Calculated properties

crystal; system; theory; remark; ΔE_rxn (species adsorbed separately) [eV]
elementary step CH3NCH* → CH3N* + CH* on Ti5Si3(0001) with mixed Si/Ti termination; -; RPBE//rev-vdW-DF2; "not checked against measurements; the program warned about an electronic state"; -1.05
the reaction SiH4* → SiH3* + H* on Ni/Si-terminated NiSi(111) precovered with 1.9 Me-amd per nm²; 1.54 nm² cell, Me-amd: N,N'-dimethylacetamidinate; optB88-vdW//rev-vdW-DF2; "not checked against measurements; an adsorbed state may be short-lived; the layer rearranges into a higher form than its reference, and a lower one may exist; the search may have missed a lower arrangement of the layer"; -0.89
AlI + H → Al + HI (all species adsorbed on Al-terminated Ni2Al3(10-11)); -; optB88-vdW//rev-vdW-DF2; this method puts whole depositions too far uphill; 1.83
dissociation of adsorbed Si2Cl6 into adsorbed SiCl2SiCl3 and Cl on the Si-terminated (111) surface of C54-phase TiSi2 with 8.8 preadsorbed Si atoms per nm²; cell cross-section 1.36 nm^2; r2SCAN+rVV10//rev-vdW-DF2; not checked against measurements; -0.72